First-principles data

With DD-PBE0 on r2SCAN geometries, we obtain for a single interstitial Na atom in a-In2O3 (charge state +1, E_F at midgap, averaged over the lowest-energy site of each cell) (remark: not checked against measurements; a learned potential made the glass) an E_sol (ref. free Na atom) of -3.54 eV.
With DFT-r2SCAN, we obtain for one Na atom inserted into an a-C:H network containing 36% hydrogen (charge state +1, E_F at midgap, averaged over the lowest-energy site of each cell) (remark: not checked against measurements; the glass is a bond-switching model) a solution energy referenced to bulk Na of 0.08 eV and an E_sol (ref. free Na atom) of -0.99 eV.
Calculations on the V_Si–O complex in RuSi (space group Pm-3m, #221) (1 Si in the O coordination shell, counting Si vacancy formation relative to pure Si, O supplied by H2O with loss of H2) with r2SCAN+rVV10 on rescaled r2SCAN geometries (remark: not checked against measurements) yield a heat of solution without zero-point correction of 3.39 eV and an energy of solution corrected for zero-point vibrations using r2SCAN frequencies of 3.17 eV.
Calculations on one Ne atom in non-crystalline TiO2 (most stable location in one simulation box, center-to-nearest-atom distance in undisturbed glass: 2.33 Å, shortest contact: Ne···O 2.44 Å) with r2SCAN on r2SCAN+rVV10 geometries (remark: not checked against measurements; a learned potential made the glass) yield an incorporation energy E_inc (free-gas reference, negative means bound) of 0.33 eV.
Calculations on a single Al interstitial in silicon-rich amorphous SiN:H with 13% H content (charge state +1, E_F at midgap, averaged over the lowest-energy site of each cell) with HSE06 on r2SCAN geometries (remark: not checked against measurements; the glass is a bond-switching model) yield an E_sol (ref. free Al atom) of -3.06 eV.
Calculations on the V_Si–Cl complex in NiSi (space group Pnma, #62) (Cl adjacent to 6 Ni, relative to the defect-free crystal and gas-phase Cl2, pure Si as reservoir for the removed Si) with PBEsol on rescaled r2SCAN geometries (remark: not checked against measurements) yield a heat of solution without zero-point correction of 2.58 eV and an energy of solution corrected for zero-point vibrations using r2SCAN frequencies of 2.60 eV.
Calculations on the V_Ti–C complex in Ti2N (space group P42/mnm, #136) (C coordination: 6 Ti + 1 N, incl. E_f(V_Ti) vs. elemental Ti, C source: CH4, H2 released) with RPBE on rescaled r2SCAN geometries (remark: not checked against measurements) yield a heat of solution without zero-point correction of 4.33 eV and an energy of solution corrected for zero-point vibrations using r2SCAN frequencies of 3.80 eV.
Calculations on In on Cu's site in CuAl2 (space group I4/mcm) with PBEsol on r2SCAN geometries (remark: not checked against measurements) yield a defect formation energy of dissolved In, chemical potentials fixed by bulk In and bulk Cu of 1.90 eV.
With RPBE on r2SCAN geometries, we obtain for a single interstitial Ir atom in a-TaN (seeded in the largest open-volume sites and relaxed, site-averaged) (remark: not checked against measurements; a learned potential made the glass; the glass settled further at some sites) a solution energy referenced to bulk Ir of 0.77 eV.
Calculations on a single interstitial Al atom in a-In2O3 (charge state +3, E_F at midgap, averaged over the lowest-energy site of each cell) with DFT-r2SCAN (remark: not checked against measurements; a learned potential made the glass) yield a solution energy referenced to bulk Al of -7.39 eV and an E_sol (ref. free Al atom) of -10.98 eV.
With RPBE on rescaled r2SCAN geometries, we obtain for bromine in an interstitial position (Br_{i}) in NiAl (space group Pm-3m, #221) (energetically preferred site, Br with 4 Ni and 4 Al neighbors, referenced to Br2 gas) (remark: not checked against measurements; the small cell strains the interstitial, raising its energy) a heat of solution without zero-point correction of 7.27 eV and an energy of solution corrected for zero-point vibrations using r2SCAN frequencies of 7.30 eV.
Calculations on a single interstitial Cu atom in a-HfSiO4 (charge state +2, E_F at midgap, averaged over the lowest-energy site of each cell) with DD-PBE0 on r2SCAN geometries (remark: not checked against measurements; a learned potential made the glass) yield an E_sol (ref. free Cu atom) of -2.31 eV.